We ran scalar-relativistic ωB97M-V on an isolated pair of neutral H and K atoms (lowest electronic state found, relative to the separate atoms) (remark: not checked against measurements) and found that its interatomic potential at 0.25 Å is 335.2 eV, its interatomic potential at 0.3 Å is 238.8 eV, its interatomic potential at 0.35 Å is 174.0 eV, its interatomic potential at 0.4 Å is 128.4 eV, its interatomic potential at 0.45 Å is 95.67 eV and its interatomic potential at 0.5 Å is 72.08 eV.
When polar orthorhombic (Pca21) HfO2 with Y on 6.25% of the cation sites and Nb on 6.25% of the cation sites ((001) film at 0% biaxial strain, one quasi-random Hf28Y2Nb2O64 cell) is calculated with r2SCAN+rVV10, the Born effective charge Z* of Y (average) is 4.01 e, the Born effective charge Z* of Hf (average) is 5.23 e, the Born effective charge Z* of Nb (average) is 6.16 e and the Born effective charge Z* of O (average) is -2.60 e.
When a surface Ir atom (bonded to 9 Ir, and to Cl of the adsorbate; level with the adsorbate-free surface's top heavy atom; one of 4 alike) beside reacted MoOCl4 (split into Cl3MoO (on Ir) and Cl (on Ir)) on bare Ir(111) (coverage 0.98 per nm²) is calculated with PBEsol ΔSCF on r2SCAN+rVV10 geometries (remark: its lab check passed, but had no case like this; other products may be lower), the Ir 4f7/2 BE (vs. E_F, one-point calibration to experiment) is 60.49 eV and the E_B(Ir 4f7/2) − E_B(substrate Ir 4f7/2) is -0.31 eV.
We ran r2SCAN+rVV10 on scandium-doped wurtzite GaN (25% of cation sites) ((0001) film, +1% biaxial strain, one Ga36Sc12N48 SQS) and found that its V per cation is 24.25 Å³, its c/a ratio is 1.559, its mean u parameter is 0.3877 and its mean of the two in-plane normal stresses (positive in tension) is 3.2 GPa.
When the dissociation of adsorbed SiHOH into adsorbed SiOH and H on Mo/Si-terminated tetragonal MoSi2(110) is calculated with RPBE//rev-vdW-DF2 (remark: not checked against measurements), the energy of reaction with all species adsorbed separately is 0.16 eV.
When a freestanding [0001]-oriented nanowire, 0.49 nm in diameter, of ruthenium (Ru) [No. 194] (6 atoms in one repeat length) is calculated with RPBE on rescaled r2SCAN geometries (remark: not checked against measurements), the excess energy with respect to bulk at 0 K is 1.949 eV/atom and the excess energy normalized by the nominal surface area at 0 K is 2.78 J m-2.
When single K atom on defective monolayer h-BN (divacancy, free-standing) (adsorption geometry, 70-atom sheet under periodic boundary conditions) is calculated with r2SCAN+rVV10, the absolute HOMO level on the vacuum scale, atom side is -4.60 eV and the lowest unoccupied molecular orbital (LUMO) energy with respect to the vacuum on the atom's side of the sheet is -2.80 eV.
We ran r2SCAN on the point defect Ta_Ti in rocksalt titanium carbide (remark: not checked against measurements) and found that its isotropic elastic dipole (positive for lattice expansion) is 3.6 eV.
When Er-substituted GaN in the layered hexagonal phase, kept flat, with Er at 16.7% cation-site occupancy (zero stress, one Ga40Er8N48 special quasirandom structure (SQS)) is calculated with PBEsol (remark: the same calculation in HSE06 missed its lab check; 4f levels left out), the theoretical energy gap (counting any defect levels) is 1.14 eV.
When P on O's site in InGaZnO4 [P2/m] (Ga and Zn ordered in rows, charge +2, spin 1/2, on the O site with 2 Ga and 2 Zn at a mean 2.03 Å, about C1 symmetry, nucleus: In with 6 O at 2.06 to 2.38 Å, 3.06 Å from the atom with the most spin) is calculated with DD-PBE0 on HSE06 geometries (remark: this charge is never the stable one), the ¹¹⁵In nuclear quadrupole coupling constant is 211 MHz and the Voronoi atomic spin population ρ is 0.006 electrons.
We ran HSE06 (relaxed in HSE06) on substitutional N at the O site in a-InGaZnO with In:Ga:Zn = 2:1:3 (averaged across sites) (remark: a learned potential made the glass; not checked against measurements, and a related check on crystals missed; the sites that gave a value needn't be typical) and found that its reaction energy for filling the oxygen vacancy with ½N2 (charge state 0 → -1, Fermi level at the CBM, negative if favorable) is 0.81 eV and its reaction energy for filling the oxygen vacancy with ½N2 (charge state +2 → -1, Fermi level at the CBM, negative if favorable) is 0.99 eV.
When benzene adsorbed on bare Co(0001) (undissociated, 1.19 molecules/nm²) is calculated with rev-vdW-DF2, the length of the shortest adsorbate-to-surface C-Co bond is 2.02 angstrom.
We ran PBEsol ΔSCF on r2SCAN geometries on the C_O-Si_Hf complex in monoclinic hafnium oxide (charge -2, on the O site with 4 Hf at 2.14 to 2.25 Å, atom: C with 1 Si at 1.84 Å and 3 Hf at 2.24 to 2.30 Å, part of the defect) (remark: such values missed their lab check) and found that its C 1s core-level shift with respect to the carbon interstitial in the +4 charge state is -10.93 eV.
When Ta migration by the interstitial mechanism in TiN [Fm-3m] is calculated with r2SCAN, the QTAIM (Bader) net atomic charge of Ta at the saddle point is 1.58 e, the Ta magnetic moment at the saddle point is 0.0 μB, the saddle-point relaxation volume is 28.6 Å³, the minimum Ta-N distance at the transition state is 1.94 angstrom and the minimum Ta-Ti distance at the transition state is 2.30 angstrom.
When ScRe2O6 [No. 14] (crystal structure from r²SCAN, cell edges b, c, a in order of increasing length) is calculated with PBEsol + Boltzmann transport with a constant mean free path (remark: the same calculation in r2SCAN missed its lab check; so anisotropic that a polycrystal's value can lie far from the mean), the ordinary Hall coefficient R_0 in the weak-field limit at 295 K, averaged over directions (negative for electron-like carriers) is -4.16 ×10⁻¹⁰ m³/C.
We ran DD-PBE0 on HSE06 geometries on the Ti_Si-V_Si complex in 4H-silicon carbide (4H polytype, charge -3, spin 1/2, on the hexagonal site of Si and the quasi-cubic site of Si, about C1 symmetry, nucleus: C with 4 Si at 1.88 to 1.91 Å, 2.92 Å from the atom with the most spin) and found that its isotropic ¹³C hyperfine coupling constant is 16.9 MHz, its axial component b of the carbon-13 hyperfine tensor (A∥ = a + 2b) is 3.62 MHz and its Voronoi atomic spin population ρ is 0.034 electrons.
When an O atom (of a hydroxyl; neighbours Ga at 1.88 Å (which has 4 O), Zn at 2.04 Å (4 O); H at 0.981 Å; 0.98 Å from the defect) at interstitial H (charge +1; as a hydroxyl; nearest metals Ga at 2.3 Å, Zn at 2.4 Å, Ga at 2.7 Å, Zn at 2.9 Å and Ga at 3.6 Å) in amorphous 1:1:2 indium-gallium-zinc oxide (convolved with a 1 eV broadening function, energies calibrated on the observed peak of ZnO) is calculated with r2SCAN with a full core hole (remark: such values missed their lab check; a learned potential made the glass), the E_onset (O K-edge, σ = 0.25 Mb) is 533.74 eV, the normalized first moment of the O K-edge XAS spectrum over 528–548 eV is 539.27 eV, the 1st peak energy in O K-XANES (of 2 peaks) is 536.4 eV and the O K-edge NEXAFS peak energy (2nd peak out of 2) is 539.0 eV.
When a surface O atom (bonded to 3 Zr, and to Zr of the adsorbate; 0.9 Å below the adsorbate-free surface's top heavy atom) beside the adsorbed product of the step O-Zr(C5H5)(NMe2)2* + O3 → O-Zr(NMe2)2(C5H5O3)* (earlier: ZrCp(NMe2)3 binds at O-H and loses NMe2 as HNMe2) on hydroxylated monoclinic ZrO2(-111), with 4.5 bridging OH per nm² (coverage 0.75 per nm²) is calculated with r2SCAN on r2SCAN+rVV10 geometries (remark: the product may have lower forms), the atoms-in-molecules (AIM) charge on O in the ground state is -1.36 e and the q_Bader(O) with the core hole (hole charge included) is -0.84 e.
When the initial uptake of tricarbonyl(2,3-dimethylbutadiene)ruthenium after the inhibitor butanal (100 Pa; a full layer wherever it stays) on bare Ru(0001) versus methylated amorphous SiO2 (a model of SiOCH), with 2.8 Si-CH3 and 1.4 OH per nm² (precursor at 10 Pa) is calculated with transition-state theory on r2SCAN+rVV10 (no better than guessing on published processes) (remark: this method missed its lab check on sticking probabilities; first steps on ideal surfaces, not a film's selectivity; one patch of a glass that a learned potential made; the slab may have a lower form; this approach missed its lab check on selectivity; uptake on Ru(0001) may be too high; uptake on SiOCH may be too low), the lg of the substrate-to-substrate uptake rate ratio, Ru(0001) divided by SiOCH, T = 150 °C is -2.1.
When rocksalt-structured Al0.83Sc0.17N with substitutional Ga at a cation fraction of 33.3% (zero stress, one Al24Ga16Sc8N48 special quasirandom structure (SQS)) is calculated with r2SCAN+rVV10, the mean Bader charge on Ga atoms is 1.74 e, the mean Bader charge on Sc atoms is 1.91 e, the mean Bader charge on Al atoms is 2.53 e and the mean Bader charge on N atoms is -2.16 e.
When neutral aqueous hydrolysis of SiH2(OH)–Ge(GeH3)3 (a cluster mimicking SiGe) at the Si–Ge bond (adduct-free direct route in pure H₂O, 3 explicit waters in addition to the reactants) is calculated with ωB97M-V/C-PCM//B3LYP-D4 (remark: this method missed its lab check; ωB97M-V's barriers for Ge and SiGe are far above those from measured etch rates), the overall free-energy barrier ΔG‡ (25 °C, largest climb from the reactants or any earlier minimum) is 60.9 kJ/mol and the log10 of the reaction rate per bond in 1/s from the Eyring equation for pure water at 25 °C is 2.1.
We ran ωB97M-V//ωB97X-D3(BJ) on the gas-phase dissociative ionization e⁻ + BBr3(PMe3) → BBr2(PMe3)⁺ + Br + 2 e⁻ (remark: not checked against measurements) and found that its thermodynamic energy threshold E_thr at 0 K is 9.33 eV.
When arsenopyrite-type rhodium diphosphide [No. 14] is calculated with rev-vdW-DF2 (remark: not checked against measurements), the ΔG_f(200 °C) in the harmonic approximation, relative to solid Rh and black P is -0.651 eV/atom, the ΔG_f(300 °C) in the harmonic approximation, relative to solid Rh and black P is -0.645 eV/atom and the ΔG_f(400 °C) in the harmonic approximation, relative to solid Rh and black P is -0.638 eV/atom.
We ran ωB97M-V//ωB97X-D3(BJ) on dissociative electron capture by AuCl yielding Au⁻ + Cl in the gas phase (remark: not checked against measurements; unsure, as CCSD(T) disagrees) and found that its thermodynamic energy threshold E_thr at 0 K is 1.09 eV.
When the aqueous oxidation of the Si-Si bond of Si(SiH3)(SnH3)(OH)-SiH3 (a cluster model of SiGeSn) by HO2⁻ (3 further explicit waters, etchant at 1 mol/L, multistep oxidation) is calculated with LC-ωPBE-D3(BJ)/SMD//B3LYP-D4 (remark: this method missed its lab check; a lower path may exist), the overall free-energy barrier ΔG‡ (25 °C, largest climb from the reactants or any earlier minimum) is 77.5 kJ/mol and the log10 of the per-bond transition state theory rate in s⁻¹ at 25 °C in 1 M etchant is -0.8.
We ran optB88-vdW//r2SCAN+rVV10 on the reaction AlCl3 → AlCl2* + Cl* at a full inhibitor layer of aniline (bound by aniline → C6H6N* + ½ H2; 2.0 per nm²), less one molecule per cell, on clean W(110) (cell footprint 1.48 nm²) (remark: not checked against measurements) and found that its E_TS relative to the separated reactants is -2.81 eV, its surface reaction barrier starting from the adsorbed state is 0.02 eV and its reaction energy from the separated reactants to the adsorbed products is -3.02 eV.
We ran HISS on the point defect Ir_Si in low quartz (silica) (overall spin moment 2 μB when the defect charge is -3, 1 μB when it is -4) (remark: the spin is unsure; an unsure charge correction; this method missed its lab check) and found that its (3-/4-) transition level above the valence band is 8.29 eV and its (3-/4-) transition level below the conduction band is 0.69 eV.
We ran r2SCAN on Pb solute atom at the [001] symmetric tilt Σ5 (210) grain boundary in face-centred cubic Cu (Γ = 1/0.86 atoms/nm²) (remark: not checked against measurements) and found that its segregation energy to the free surface, referenced to a substitutional solute in bulk Cu, most favourable site on either fracture surface (negative favours segregation) is -2.69 eV.
We ran PBEsol on r2SCAN geometries on dissolved Mo in Os [P63/mmc] (remark: the same calculation in r2SCAN missed its lab check on differences between solutes) and found that its equilibrium vacancy-mechanism diffusion activation energy Q, measured from its lowest-energy site is 6.73 eV.
When a free-standing (110) film of 8 cation layers cut from monoclinic (P21/c) Hf0.5Zr0.5O2 (Hf and Zr in alternate planes, with 4 H2O taken up on each face per 38 Å² cell) is calculated with r2SCAN+rVV10 (remark: not checked against measurements; some molecules are loosely bound and turn easily; sensitive to the arrangement of H), the absolute electrostatic potential energy difference between the vacuum regions on either side of the slab is 0.12 eV and the ΔIP vs. bare film (bulk VBM reference, mean of both surfaces) is 0.60 eV.
When the gas-phase reaction SiF4 + NH3 → SiF3(NH2) + HF is calculated with CCSD(T)//PBE0-D3(BJ), the ΔrH(298 K) is 68.6 kJ/mol.
We ran ωB97M-V//ωB97X-D3(BJ) on the gas-phase electron-impact dissociative ionization e + TeHI → TeH⁺ + I + 2e (remark: not checked against measurements) and found that its thermodynamic energy threshold E_thr at 0 K is 10.52 eV.